Computed values

formula; symmetry; method; remark; computed band gap [eV]
lutetium oxyselenide (Lu₂O₂Se); P6₃/mmc; DD-RSH-CAM with spin-orbit coupling; -; 3.33
Mg3ZnO4; Pm-3m; DD-r2SCANH with spin-orbit coupling; -; 5.86
Nd7Mo7O30; R-3; r2SCAN+U; 4f levels left out; 1.00
Y₃In₃Sb₂O₁₄; C2/m; HSE06 hybrid DFT; -; 3.72